Calculated properties

AsGa, nearest-neighbor Ga_As–S_As pair, charge -1, atom: Ga with 4 Ga at 2.35 to 2.37 Å, part of the defect | r2SCAN ΔSCF (remark: such values missed their lab check, which had only other elements; one k-point can split like atoms by about 0.3 eV) | Ga 2p core-level shift relative to the perfect crystal: -1.97 eV | Ga 2p BE shift due to initial-state effects, relative to the perfect lattice: -1.58 eV | final-state contribution to the Ga 2p core-level shift relative to the perfect crystal: -0.39 eV
beta-Si3N4 (P63/m), Si on N's site next to Ti on Si's site, charge +2, Cs symmetry, local vibrational mode: the highest of 2, mainly a stretch of N-Si | PBEsol at r2SCAN's lattice (remark: the ground state's spin is unsure; may lie within the host's longitudinal optical band) | ω_harm: 1126 cm^-1
the gas-phase oxidative addition Rh(EtCp) + HF → RhH(EtCp)F | r2SCAN-D4//ωB97X-D3(BJ) (remark: the same calculation in ωB97M-V missed its lab check on transition metals' reaction enthalpies) | ΔH_rxn at 298 K: -172.1 kJ mol⁻¹
In-Ga-Zn oxide (amorphous, 5:1:3 metal atomic ratio), In atom (with a share of the trapped electrons; neighbours O at 2.15, 2.26, 2.27, 2.31 and 2.49 Å; nearest metal Zn at 2.87 Å; 2.91 Å from the defect) at interstitial H (charge -1; as a hydroxyl; nearest metals Zn at 2.3 Å, Zn at 2.4 Å, In at 2.5 Å, Zn at 2.7 Å and Ga at 2.8 Å) | r2SCAN ΔSCF (remark: not checked against measurements; a learned potential made the glass; the structure isn't a minimum in HSE06; it may ionize in a larger cell; metals trap two of the electrons, and in HSE06 such forms are almost never as stable as charge +1; includes a lasting rearrangement of the glass; without the cell's charged background, about 0.2 eV higher per unit of positive charge) | In 3d XPS binding energy shift vs. the mean over In atoms in the defect-free film: -0.53 eV
In-Ga-Zn oxide (amorphous, 3:1:1 metal atomic ratio), O atom (bonded to 4 In; 2.70 Å from the defect) at interstitial H (charge +1; as a hydroxyl; nearest metals In at 2.4 Å, Zn at 2.6 Å, In at 2.6 Å, In at 2.9 Å and Ga at 3.0 Å) | LAK on r2SCAN geometries (remark: such values missed their lab check; a learned potential made the glass) | ¹⁷O quadrupole coupling C_Q (eQV_zz/h): -1.78 MHz
InP (F-43m, #216), perfect screw dislocation, Burgers vector 1/2⟨110⟩, line along ⟨110⟩, core structure: shuffle set, in the middle of a six-membered ring, dipole array with cores 20 Å apart | r2SCAN (remark: not checked against measurements) | dislocation core energy per unit length (core radius rc = b): 0.371 eV/Å | dislocation energy per unit length, including core and elastic contributions: 0.677 eV/Å | prelogarithmic energy factor: 0.277 eV/Å | volume change per unit length of dislocation: 0.3 Å³/Å
fluorinated (-111) surface of monoclinic HfO₂ with 18.3 F atoms per nm², C atom (bonded to 3 H and N; one of 8 alike) of intact adsorbed Sn(NMe2)4, coverage = 0.76/nm2 | r2SCAN ΔSCF on r2SCAN+rVV10 geometries (remark: not checked against measurements; the surface is metastable, as it has a lower form; a bond of the surface opens) | C 1s core-level shift (CLS) referenced to C with 3 H and one N as bonded neighbors in the isolated Sn(NMe2)4 molecule: 1.61 eV | initial-state component of the C 1s chemical shift with respect to C with one N and 3 H neighbours in tetrakis(dimethylamido)tin(IV) vapour: 2.56 eV | ΔEFS(C 1s) relative to C bonded to 3 H and N in gaseous Sn(NMe2)4: -0.95 eV
rutile O₂Ti, Ni_Ti defect, total magnetization (μB): 1 for q = -1, 2 for q = -2 | DD-r2SCAN (remark: depends on the cell's size; the host also self-traps holes; such barriers missed their lab check, and real ones can be far lower) | classical thermal barrier for hole capture from the 1D configuration-coordinate model, starting charge state -2: 0.01 eV | Marcus barrier for valence-band hole capture by the -2 charge state: 0.01 eV
low-density amorphous SiO₂ network, reaction Si-O + H2 → Si-H + H-O of one molecule with one Si-O bond, attack at the Si of one SiO4 unit, 1.61 Å bond taken as typical, leaving O shared by 2 Si with a bridging angle of 146° | rev-vdW-DF2 on r2SCAN+rVV10 geometries (remark: barely checked against measurements; the glass is a bond-switching model; probably about 0.2 eV too low, to judge by coupled cluster on molecules; the attacked bond doesn't fully break) | reaction barrier measured from the free molecule and the empty glass: 2.52 eV | barrier to reaction from the molecule's energetically most favourable state beside the bond: 2.61 eV
O vacancy with added N near the interface of orthorhombic Hf₀.₅Zr₀.₅O₂(100) on amorphous SiO₂, orthorhombic Hf₀.₅Zr₀.₅O₂ side, distance to interface 1 = 0.7 Å | r2SCAN (remark: one site in one model; a lower state of another sort isn't counted; not checked against measurements) | binding energy (positive if bound) relative to a free N atom (Fermi level at mid-gap of orthorhombic Hf0.5Zr0.5O2): 3.05 eV
amorphous Ga-Zn oxide (Ga:Zn = 1:1), O atom (bonded to 2 Ga and 1 Zn; 3.13 Å from the defect) at an O vacancy holding one H (charge -1; as H on metal; the missing O was bonded to 2 Ga and 1 Zn; nearest metals Zn at 1.7 Å, Ga at 1.7 Å, Ga at 2.1 Å, Zn at 3.4 Å and Ga at 3.5 Å) | LAK on r2SCAN geometries (remark: such values missed their lab check; a learned potential made the glass; metals trap two of the electrons) | ¹⁷O quadrupole coupling C_Q (eQV_zz/h): 5.13 MHz
clean c-TaN(100) with a distorted structure, surface Ta atom (bonded to 5 N, and to Cl of the adsorbate; 0.6 Å below the adsorbate-free surface's top heavy atom; one of 4 alike) beside reacted SnCl4 (split into Cl2Sn (on Ta) and 2 × Cl (on Ta)), coverage = 0.65/nm2 | RPBE ΔSCF on r2SCAN+rVV10 geometries (remark: its lab check passed, but had no case like this; the thin slab distorts; the surface is metastable, as it has a lower form; the slab is probably too thin, so it may be 0.4 eV off; other products may be lower) | Ta 4f7/2 BE shift from the substrate signal: -0.01 eV
monoclinic O₂Zr, nearest-neighbor Ge_Zr–Si_Zr pair, charge -1, spin 1/2, about C1 symmetry, nucleus: Ge with 3 O at 1.82 to 1.87 Å, part of the defect and with the most spin | HSE06 (remark: this charge is never the stable one; the isotropic part lacks core polarization) | germanium-73 hyperfine tensor eigenvalue closest to zero: -989 MHz | ⁷³Ge principal hyperfine coupling constant of intermediate magnitude: -990 MHz | largest-magnitude principal value of the ⁷³Ge hyperfine tensor: -1037 MHz
tetragonal (P42/nmc) ZrO2 with Y on 6.25% of the cation sites and Mo on 3.12% of the cation sites, stress-free, one quasi-random Zr29Y2MoO64 cell | r2SCAN (remark: not checked against measurements) | mean high-frequency relative permittivity: 5.06
interstitial C near the nitrided SiO₂/4H-SiC(11-20) interface, a-SiO₂ at 0.9 Å from interface 2, charge state +2: 1 N, charge state -2: 1 H + 1 O + 2 Si | HISS (remark: one site in one model; shallow levels aren't counted; the defect moves or rebonds away from this site) | stable charge state at the VBM of 4H-SiC: 2 e | stable charge state at the CBM of 4H-SiC: -1 e
amorphous In-Ga-Zn oxide (In:Ga:Zn = 1:2:1), Zn atom (bonded to 5 O at 1.96 to 2.17 Å), defect-free, quenched sample 8 | HSE06 on r2SCAN geometries (remark: such values missed their lab check; a learned potential made the glass) | ⁶⁷Zn quadrupolar coupling constant C_Q: -17.9 MHz
HfZrO4 (Pc), Mg on Hf's site next to W on Hf's site, polar orthorhombic phase, Hf and Zr in alternate (001) planes, charge -1, spin 1/2, about C1 symmetry, nucleus: Zr with 7 O at 2.02 to 2.26 Å, 3.44 Å from the atom with the most spin | r2SCAN on HSE06 geometries (remark: hardly checked against measurements for such a metal; the isotropic part lacks core polarization; in a test radical the isotropic part was over 25% off the all-electron value) | ⁹¹Zr anisotropic hyperfine coupling constant b (A∥ = a + 2b): 0.54 MHz
cubic O₃Y₂, Co_Y defect, on Y bonded to 6 O at 2.28 Å on average, magnetization 6 μB per cell at charge +2 and 5 μB per cell at charge +1, not the lowest-energy form at charge +1 | HISS (remark: the same atoms are lower as another defect; the spin is unsure; a lower electronic state was found; such values missed their lab check) | emission FWHM at 0 K for electron capture in charge state +2: 0.57 eV
β-Ga₂O₃ (C2/m) with 8.33% P occupancy of the Ga sublattice (N_P = 3.2×10²¹ cm⁻³), periodic array of neutral dopants, site beside 4 O, at the undoped r2SCAN lattice, lowest competing form, site symmetry m | r2SCAN (remark: not checked against measurements) | energy relative to the preferred form with site symmetry m: 0.16 eV | mean radius R1 of the first coordination shell of P: 1.865 Å | min. NN distance of P: 1.581 Å | maximum P–ligand bond length: 2.503 Å | off-site displacement of the phosphorus atom: 0.07 Å
(111) face of bare rhodium, ordered monolayer of the phosphonic acid C12H11O3P (R-PO(OH)2 → RPO3H* + ½ H2, R = biphenyl-4-yl), areal density 3.22 nm⁻², 1-molecule supercell | BEEF-vdW on rev-vdW-DF2 geometries (remark: this kind of calculation missed its lab check; such changes were mostly too negative) | WF shift vs. uncoated substrate: -1.17 eV
In-Ga-Zn oxide (amorphous, 4:1:1 metal atomic ratio), Ga atom (bonded to 5 O; 3.28 Å from the defect) at an O vacancy holding two H (charge +2; as one H on metal and a hydroxyl; the missing O was bonded to 3 In and 1 Zn; nearest metals In at 2.1 Å, In at 2.3 Å, Zn at 2.3 Å, In at 2.6 Å and Ga at 3.3 Å) | LAK on r2SCAN geometries (remark: such values missed their lab check; a learned potential made the glass; the sign means little, as η is near 1) | quadrupole interaction constant C_Q of the ⁷¹Ga nucleus: -16.4 MHz
initially clean rutile SnO₂(110) with 0.8 adsorbed HBr molecules per nm², lateral cell area of 1.29 nm² | r2SCAN+rVV10 (remark: sensitive to the slab's thickness) | average Bader charge, before surface modification, on surface Sn atoms that receive 1 added Br: 2.53 e | mean net atomic charge (Bader) after modification, surface Sn with 1 added Br neighbors: 2.46 e | average backbond length to O before the modification for surface Sn bound to 1 of the added Br (intact backbonds only): 2.035 Å | mean d(Sn–O) of intact back bonds, post-modification, surface Sn with 1 added Br: 2.088 Å
InGaZnO4 (P2/m), Tc on Ga's site, Ga and Zn ordered in rows, charge +1, spin 3/2, about Cs symmetry, nucleus: Tc with 5 O at 1.89 to 2.09 Å, part of the defect and with the most spin | PBEsol on HSE06 geometries (remark: transition-metal guests' couplings missed their lab check; the orbital term is left out, and may be large) | a_iso for technetium-99: -209 MHz | technetium-99 anisotropic hyperfine coupling b (A∥ = a + 2b): -14.4 MHz
Si(100)-(2×1) passivated with one F per dimer atom (two per dimer), etch step F(g) → F (on the site's own Si), with the surface's Ge-Si (the named bond) parted (the first reaction of F• near the Si-Ge back bond of (*Ge)2(*SiF)SiF; Ge in place of two of the site's Si neighbours), lateral cell area of 1.18 nm² | HSE06-D3(BJ)//r2SCAN+rVV10 with a ωB97M-V cluster correction (remark: not checked against measurements; its electronic state is in doubt) | product energy with respect to the separated reactants: -3.79 eV
α-Al₂O₃ (R-3c, #167), Pt_Al defect, defect charge 0, electron spin 1/2, point symmetry ~C1 | DD-PBE0 on HSE06 geometries | spin population summed over all Al atoms: 0.00 electrons | spin population summed over all O atoms: 0.37 electrons | spin population summed over all Pt atoms: 0.63 electrons
AlCTa₂ (P6₃/mmc, #194), vacancy-mediated migration of vanadium, substitutional on the Al site, paired with V_Al | RPBE on r2SCAN geometries | transition-state vanadium magnetic moment: 0 μB
amorphous indium gallium oxide with an atomic In:Ga ratio of 1:5, O atom (of a hydroxyl; neighbours Ga at 1.89 Å (which has 4 O), Ga at 1.91 Å (5 O); H at 0.972 Å; 0.97 Å from the defect) at interstitial H (charge -1; as a hydroxyl; nearest metals Ga at 2.5 Å, Ga at 2.6 Å, Ga at 2.8 Å, Ga at 3.0 Å and Ga at 3.2 Å) | HSE06 ΔSCF on r2SCAN geometries (remark: a learned potential made the glass; metals trap two of the electrons, and in HSE06 such forms are almost never as stable as charge +1; includes a lasting rearrangement of the glass; without the cell's charged background, about 0.2 eV higher per unit of positive charge) | O 1s XPS binding energy shift vs. the mean over O atoms in the defect-free film: 1.97 eV
atomic Cl adsorbed on Si-terminated Mo3Si(110) precovered with 5.9 I per nm², 1.35 nm² cell | rev-vdW-DF2 | q_Bader(ads): -0.74 e | adsorption-induced work function shift Δφ: 0.11 eV | wavenumber of the stiffest harmonic adsorbate mode: 260 cm^-1
sulfur adatom on molybdenum (100) | transition-state theory on PBEsol (remark: the same calculation in r2SCAN+rVV10 missed its lab check on barriers) | surface-diffusion hop rate per path, lowest-barrier direction, 25 °C: 2.3e-06 s⁻¹ | surface-diffusion hop rate per path, lowest-barrier direction, 100 °C: 0.012 s⁻¹ | surface-diffusion hop rate per path, lowest-barrier direction, 250 °C: 190 s⁻¹ | surface-diffusion hop rate per path, lowest-barrier direction, 400 °C: 42000 s⁻¹
reaction Ni(CH2CHCH2)(Cp)* → Ni(CH2CCH2)(Cp)* + H* on Ni-terminated δ-Ni2Si(100) (axes b < a < c) precovered with 4.8 I per nm², simulation cell of 1.05 nm² in the surface plane | RPBE//rev-vdW-DF2 (remark: the barrier may be too high, as the path starts above the reactants' lowest state; the layer rearranges into a higher form than its reference, and a lower one may exist; a lower path may have been missed; the reactant is unbound in this method, so this means little) | activation energy from the adsorbed reactant: 1.35 eV
Cu (Fm-3m), Zn-F pair (Zn on Cu's site and F on Cu's site), 108-site supercell, 3.94 Å apart, on lattice sites 3.57 Å apart, sharing no host neighbours | r2SCAN | change in relaxation volume upon pair formation: 0.1 Å3 | max. displacement of a matrix atom: 0.06 Å | q_Bader(Zn): 0.26 e | nearest Zn–Cu separation: 2.53 Å | offset Δr(Zn) from the lattice site: 0.01 Å | q_Bader(F): -0.75 e
a regular As-As bond with added 2 F near the interface of Al2O3 on As-terminated GaAs(001), 1.0 Å into the GaAs from interface 1, the upper As-terminated (001) face of GaAs against Al2O3 | TASK (remark: one site in one model; shallow levels aren't counted; the passivant doesn't stay bonded at the defect; the defect moves or rebonds away from this site) | equilibrium defect charge state across the full band gap of GaAs: -2 e